We ran transition-state theory on optB88-vdW//r²SCAN+rVV10 on the reaction [C6H6N]* + HfCl4 → Cl* + [C6H6N]HfCl3 at a full inhibitor layer of aniline (bound by aniline + OH* → C6H6N* + H2O; 4.3 per nm²), less one molecule per cell, on amorphous InGaZnO4 with 6.9 OH/nm² (1.16 nm² cell, gas at 10 Pa) (remark: not checked against measurements; one patch of a glass that a learned potential made; the separated products may be too high; the slab has a lower form; with estimated vibrations) and found that its Arrhenius activation energy for desorption of the gaseous product at 250 °C is 1.23 eV and its log10 of the desorption rate constant of the gaseous product in s⁻¹ at 250 °C is 8.7.
When a Ga atom (with a share of the trapped electrons; neighbours O at 1.86, 1.90, 2.01 and 2.18 Å; nearest metal In at 2.65 Å; 1.58 Å from the defect) at an O vacancy (charge 0; the missing O was bonded to 1 In and 3 Ga; nearest metals In at 1.5 Å, Ga at 1.6 Å, Ga at 2.7 Å, Ga at 2.7 Å and Ga at 3.1 Å) in amorphous In-Ga oxide (In:Ga = 1:1) is calculated with DFT (r2SCAN) (remark: such values missed their lab check; a learned potential made the glass; includes a lasting rearrangement of the glass; the sign means little, as η is near 1), the ⁷¹Ga quadrupolar coupling constant C_Q is -17.4 MHz and the EFG tensor asymmetry is 0.96.
When the Cu-H pair (Cu_Zn–H_i) in B4 ZnO (charge +1, spin 1/2, about Cs symmetry, nucleus: Zn with 4 O at 1.96 to 2.02 Å, 3.04 Å from the atom with the most spin, mean of 2 alike) is calculated with hybrid DFT (HSE06), the CQ(⁶⁷Zn) is 7.56 MHz, the asymmetry parameter of the electric-field-gradient (EFG) tensor is 0.25, the N↑ − N↓ in the atom's Voronoi cell is 0.000 electrons, the site-projected net spin of s character (PAW sphere) is -0.001 electrons, the Np↑ − Np↓ in the atom's PAW sphere is -0.001 electrons and the d-orbital spin population in the atom's PAW sphere is 0.001 electrons.
When dissociative ionization of gaseous PF5 into PF4 + F⁺ + 2 e⁻ by electron impact is calculated with PBE0-D3(BJ)//ωB97X-D3(BJ) (remark: not checked against measurements), the Eth (thermochemical, 0 K) is 22.79 eV.
When the As-B pair (As_Si–B_Si) in alpha-quartz SiO2 in P3221 (charge -1, spin 1/2, about C1 symmetry, nucleus: O with 1 Si at 1.61 Å and 1 As at 1.75 Å, 1.75 Å from the atom with the most spin) is calculated with hybrid DFT (HSE06) (remark: this charge is never the stable one), the isotropic ¹⁷O HFCC is -24.1 MHz, the A_dip(¹⁷O) (A∥ = A_iso + 2A_dip) is -7.22 MHz, the ¹⁷O quadrupole coupling constant is -7.60 MHz, the asymmetry parameter of the electric-field-gradient (EFG) tensor is 0.45, the N↑ − N↓ in the atom's Voronoi cell is 0.039 electrons and the site-projected net spin of s character (PAW sphere) is 0.003 electrons.
We ran rev-vdW-DF2 on the reaction AlH(CH3)2F* + IrF5* → Ir(CH3)F5* + AlH(CH3)F* on Al/Ir-terminated IrAl(110) (remark: this method missed its lab check; a bond is so stretched that an adsorbate may be little more than its pieces; the barrier may be far too high, as the path may not begin at the reactant's lowest pose; only an estimate, as no saddle converged) and found that its activation energy relative to the separately adsorbed reactants is 1.99 eV.
When the gas-phase ion-pair formation e⁻ + La(SMe)3 → La(SMe)2⁺ + SMe⁻ + e⁻ is calculated with B2GP-PLYP-D3(BJ)//ωB97X-D3(BJ) (remark: not checked against measurements), the Eth (thermochemical, 0 K) is 7.41 eV.
We ran DFT (r2SCAN) on wz-GaN with a cation-site La concentration of 33.3% ((0001) film at -2% biaxial strain, one quasi-random Ga32La16N48 cell) (remark: the same calculation in r2SCAN+rVV10 missed its lab check) and found that its ordinary component of the high-frequency dielectric tensor, E ⊥ c is 6.81 and its optical dielectric constant along the c-axis is 6.93.
We ran ωB97X-D3(BJ) on gaseous InEt(hmds)⁺ (singlet, cation of: (bis(trimethylsilyl)amido)(ethyl)indium) and found that its In partial atomic charge (Hirshfeld) is 0.79 e, its net Hirshfeld charge on the Et ligand is 0.06 e and its Hirshfeld charge on the bis(trimethylsilyl)amido ligand is 0.16 e.
We ran B2GP-PLYP-D3(BJ)//ωB97X-D3(BJ) on the gas-phase dissociation TaO(OMe)2 → TaO(OMe) + OCH3 (remark: not checked against measurements) and found that its bond cleavage energy at 0 K is 5.14 eV.
We ran hybrid DFT (HSE06) on Si at the O position in rutile GeO2 in P42/mnm (remark: a further charge may be stable) and found that its maximum stable charge state is 4 e and its minimum stable charge q_min is 0.00 e.
We ran DD-PBE0 on oxygen interstitial (O_i) in a-In-Ga-Zn-O with In:Ga:Zn = 1:3:6 (at a site where it rests at charge 0 as a peroxide ion, with O bonded to Ga at 1.92 Å, Zn at 2.13 Å, Zn at 2.19 Å, and O bonded to Zn at 2.08 Å, Ga at 2.08 Å) (remark: a learned potential made the glass; not checked against measurements, and a related check on crystals missed; one site in one model; includes a lasting rearrangement of the glass) and found that its charge-state transition level (0/2-) under the CBM is 1.77 eV and its charge-state transition level (0/2-) referenced to the VBM is 1.89 eV.
When *NH3 + *O → *NH2 + *OH on the mixed Al/Ni-terminated NiAl(110) surface is calculated with harmonic transition-state theory on RPBE//rev-vdW-DF2, the log10 of the forward rate constant in s⁻¹ at 200 °C, per site at unit coverages is 3.6, the log10 of the forward rate constant in s⁻¹ at 300 °C, per site at unit coverages is 5.0, the log10 of the forward rate constant in s⁻¹ at 400 °C, per site at unit coverages is 6.0 and the log10 of the reverse rate constant in s⁻¹ at 300 °C, per site at unit coverages is 10.3.
When wz-GaN with a cation-site Sc concentration of 66.7% (stress-free, one quasi-random Sc32Ga16N48 cell) is calculated with DFT (r2SCAN) (remark: not checked against measurements), the longitudinal acoustic velocity along c (open circuit) is 7.21 km/s.
We ran CCSD(T)//ωB97X-D3(BJ) on the gas-phase ion-pair formation e⁻ + InMeCl2 → InCl2⁻ + CH3⁺ + e⁻ (remark: not checked against measurements) and found that its Eth (thermochemical, 0 K) is 9.15 eV.
We ran r²SCAN+rVV10//rev-vdW-DF2 on Ti5Si3 in P63/mcm (remark: not checked against measurements) and found that its harmonic-level free energy change on formation from the elements at 200 °C is -0.813 eV atom⁻¹, its harmonic-level free energy change on formation from the elements at 300 °C is -0.809 eV atom⁻¹ and its harmonic-level free energy change on formation from the elements at 400 °C is -0.805 eV atom⁻¹.
When Ga–O scission by H3PO4(aq) in a cluster model of In, Ga, Zn or Sn oxide such as IGZO or ITO (Ga(OH)2(H2O)–OIn(OH)2(H2O)) (3 further explicit waters, etchant at 1 mol/L, a path on which the metal first binds the new group) is calculated with ωB97M-V/SMD//B3LYP-D4 (remark: this method missed its lab check; the change with temperature is unreliable; the metal has fewer neighbors than in many solids, so may react far more easily than its film; the metal may hold too few waters; ωB97M-V's barriers on metals are below measured ones; forms with a further bridge, which can be much lower, were left out), the Gibbs energy of activation at 80 °C taken as the largest increase from the reactants or any preceding minimum is 48.6 kJ mol⁻¹, the log10 of the Eyring rate constant per bond (s⁻¹) at 80 °C and 1 M etchant is 5.7, the Gibbs energy of activation at 160 °C taken as the largest increase from the reactants or any preceding minimum is 49.7 kJ mol⁻¹ and the log10 of the Eyring rate constant per bond (s⁻¹) at 160 °C and 1 M etchant is 7.0.
We ran r²SCAN-D4//ωB97X-D3(BJ) on ion-pair production in the gas phase (e + HfCl3(OAc) → HfCl2(OAc)⁺ + Cl⁻ + e) (remark: not checked against measurements) and found that its Eth (thermochemical, 0 K) is 7.97 eV.
We ran rev-vdW-DF2 on one zinc atom on an unsupported 1H-TaS2 monolayer with a pair of sulfur vacancies stacked directly above one another in the two faces (at the transition state for passing through) and found that its out-of-plane distance from the centre plane of the sheet is 0.02 Å, its q_Bader(Zn) is -0.20 e, its Hirshfeld atomic spin moment, Zn is 0.00 Bohr magnetons, its total magnetic moment is 0 Bohr magnetons, its shortest Zn–Ta distance d_min is 2.51 Å and its distortion energy of the sheet is 1.17 eV.
When the reaction Ru(dmbd)(CO)3* → Ru(CO)3* + dmbd* on Ru(0001) precovered with 0.6 dmbd per nm² (1.59 nm² cell, dmbd: 2,3-dimethylbutadiene) is calculated with r²SCAN+rVV10//rev-vdW-DF2 (remark: the same calculation in rev-vdW-DF2 missed its lab check on clean surfaces' barriers; a ligand is bound by another atom than usual; DFT didn't follow the whole path), the barrier height from the adsorbed reactant to the transition state is 1.47 eV.
We ran DFT (r2SCAN) on a Ga atom (bonded to 4 O at 1.81 to 1.90 Å) in amorphous multicomponent oxide with In, Ga and Zn cations in a mole ratio of 1:1:2 (defect-free, quenched sample 6) (remark: such values missed their lab check; a learned potential made the glass) and found that its ⁷¹Ga quadrupolar coupling constant C_Q is -13.0 MHz and its EFG tensor asymmetry is 0.54.
When AlMe2Cl adsorbed on a free sheet of graphene (coverage 0.77 per nm², intact) is calculated with r²SCAN+rVV10 (remark: not checked against measurements), the E_ads (vs. ½ [AlMe2Cl]2) is 0.21 eV.
We ran HSE06 ΔSCF on r²SCAN+rVV10 geometries on a C atom (bonded to H and 2 C, and to Al of the surface) of intact adsorbed ZrCp(NMe2)3 on Al2O3(0001) (α phase, clean surface) (coverage 0.73 per nm²) (remark: its lab check passed, but had no case like this; partly dissociated, with a bond stretched by over 18%; at best metastable, as a reacted form is lower) and found that its C 1s core-electron binding energy (CEBE) from the adsorbate-free substrate's vacuum level on a scale anchored to one measured line is 289.40 eV.
When the gas-phase DEA reaction MoFCl + e⁻ → MoCl + F⁻ is calculated with ωB97M-V//ωB97X-D3(BJ) (remark: not checked against measurements), the Eth (thermochemical, 0 K) is 1.77 eV.
We ran r²SCAN+rVV10//rev-vdW-DF2 on Al(C2H5)3I* → Al(C2H5)2I* + C2H5* on Al-terminated θ-CuAl2(001) (remark: this method puts whole depositions too far uphill) and found that its ΔE of reaction with adsorbates at infinite separation is -0.51 eV.
We ran r²SCAN+rVV10 on a free-standing (100) film of 6 cation layers cut from monoclinic (P21/c) HfO2 (with 3 H2O taken up on each face per 27 Å² cell) (remark: the same calculation in HSE06 missed its lab check; some molecules are loosely bound and turn easily; sensitive to the arrangement of H; the k-mesh can miss a band edge) and found that its ionisation potential from the bulk valence band maximum at the higher-vacuum-level face is 7.74 eV and its ionization energy from the bulk VBM at the surface with the lower vacuum level is 6.50 eV.
We ran r²SCAN + Boltzmann transport with a constant mean free path on Cs7O in P-6m2 (r2SCAN structure) (remark: this method missed its lab check) and found that its apparent carrier concentration from the magnitude of the mean Hall coefficient at 295 K is 0.433 ×10²² cm⁻³ and its Hall mobility at 295 K normalized to a 1 nm mean free path is 2.12 cm²/(V s).
When the As + Sr system (two neutral atoms in free space) (lowest electronic state found, relative to the separate atoms) is calculated with scalar-relativistic LDA (remark: not checked against measurements), the V(r = 1.3 Å) is 45.78 eV, the V(r = 1.4 Å) is 30.31 eV, the V(r = 1.5 Å) is 20.05 eV, the V(r = 1.6 Å) is 13.21 eV, the V(r = 1.8 Å) is 5.181 eV and the V(r = 2 Å) is 1.159 eV.
When the etch reaction CoCl2(s) + 2 H2(g) → CoH2(g) + 2 HCl(g) of bulk CoCl2 in R-3m is calculated with RPBE//r²SCAN+rVV10 (remark: only r2SCAN+rVV10 has a lab check's verdict), the overall reaction energy, normalized per atom removed is 3.83 eV.
We ran rev-vdW-DF2//r²SCAN+rVV10 on the reaction HfCp(NMe2)3 → C11H22HfN3* + H* (by C-H scission; HfCp(NMe2)3 = (cyclopentadienyl)tris(dimethylamido)hafnium) at a full inhibitor layer of 3-hexyne (bound by hexyne → C6H9* + ½ H2; 2.7 per nm²), less one molecule per cell, on bare (111) face of copper (1.48 nm² cell) (remark: not checked against measurements; the inhibitors move aside, over an unknown barrier) and found that its reaction energy from the separated reactants to the adsorbed products is 0.10 eV.
We ran harmonic transition-state theory on RPBE//rev-vdW-DF2 on CH2CH(CH2)O* + O* -> CH2CH(CH)O* + OH* on Ir (211) and found that its log10 of the forward rate constant in s⁻¹ at 200 °C, per site at unit coverages is -6.4, its log10 of the forward rate constant in s⁻¹ at 300 °C, per site at unit coverages is -3.0, its log10 of the forward rate constant in s⁻¹ at 400 °C, per site at unit coverages is -0.6 and its log10 of the reverse rate constant in s⁻¹ at 300 °C, per site at unit coverages is 0.6.
When an O vacancy with added 2 F near the interface of amorphous Al2O3 on amorphous InGaZnO4 (2.0 Å into the amorphous Al2O3 from interface 1) is calculated with DFT (r2SCAN) (remark: one site in one model; a lower structure may be missing; not checked against measurements), the binding energy relative to 2 separated F interstitials 4.2 Å deep in amorphous Al2O3 (positive for binding), with the Fermi level at the a-InGaZnO4 VBM is 2.12 eV, the binding energy, positive = bound, referenced to 2 separate F interstitial atoms 4.2 Å into the amorphous Al2O3, at EF = E_mid(a-InGaZnO4) is 2.12 eV and the binding energy, positive = bound, referenced to 2 separate F interstitial atoms 4.2 Å into the amorphous Al2O3, at EF = EC(a-InGaZnO4) is 2.12 eV.